Computed values

We ran r2SCAN ΔSCF on r2SCAN+rVV10 geometries on a surface Cu atom (bonded to 9 Cu, and to Zn of the adsorbate; level with the adsorbate-free surface's top heavy atom; one of 3 alike) beside the adsorbed product of the step ZnEt* → Zn* + Et* (earlier: ZnEt2 dissociates at its bond to Et) on pristine Cu(111) (coverage 1.14 per nm²) (remark: its lab check passed, but had no case like this; the product may have lower forms) and found that its Cu 2p3/2 core-level binding energy relative to E_F (calibrated against one experimental peak) is 932.83 eV, its binding energy offset of the copper 2p3/2 photoemission peak from the substrate's own peak is 0.03 eV, its Cu 2p3/2 BE shift from the substrate line (initial-state part only) is -0.02 eV and its ΔBE_final(Cu 2p3/2) vs. substrate peak is 0.05 eV.